First-principles data

tetragonal Zr₃Te (space group P4/mmm)
functional: r2SCAN
out-of-plane (c-axis) ρλ product: 10.89 10⁻¹⁶ Ω m²

rhombohedral Ti₂B (space group R3m)
functional: PBEsol
out-of-plane (c-axis) ρλ product: 38.64 10⁻¹⁶ Ω m²

Cd4SnSb (space group P4/mmm)
functional: PBEsol
out-of-plane (c-axis) ρλ product: 11.11 10⁻¹⁶ Ω m²

Ca2Sb (space group P4/nmm)
functional: PBEsol
out-of-plane (c-axis) ρλ product: 31.38 10⁻¹⁶ Ω m²

Ti4ZrRh (space group P4/mmm)
functional: PBEsol
remark: doubtful
out-of-plane (c-axis) ρλ product: 23.33 10⁻¹⁶ Ω m²

hexagonal ScCuSn (space group P6₃mc)
functional: r2SCAN
out-of-plane (c-axis) ρλ product: 101.4 10⁻¹⁶ Ω m²

trigonal ScTi₂N₃ (space group P3̄m1)
functional: PBEsol
out-of-plane (c-axis) ρλ product: 17.13 10⁻¹⁶ Ω m²
isotropic Poisson ratio (VRH): 0.214
longitudinal wave speed cL in a polycrystal: 10.08 km s⁻¹
speed of sound (shear waves, polycrystal): 6.082 km s⁻¹
ΘD (elastic): 935.2 K

LaAuZn3 (space group I4mm)
functional: PBEsol
out-of-plane (c-axis) ρλ product: 14.68 10⁻¹⁶ Ω m²

tetragonal SrCa₂Si (space group P4/mmm)
functional: r2SCAN
out-of-plane (c-axis) ρλ product: 16.42 10⁻¹⁶ Ω m²

tetragonal SrCu₂SiAs (space group I4mm), lattice fixed to that of SrPd₂SiAs
functional: PBEsol
out-of-plane (c-axis) ρλ product: 19.59 10⁻¹⁶ Ω m²

tetragonal Ti₃WCu₂ (space group P4/mmm)
functional: r2SCAN
out-of-plane (c-axis) ρλ product: 12.82 10⁻¹⁶ Ω m²

CaCd2As2 (space group I4/mmm), on the lattice of CaAg2As2
functional: r2SCAN
out-of-plane (c-axis) ρλ product: 15.97 10⁻¹⁶ Ω m²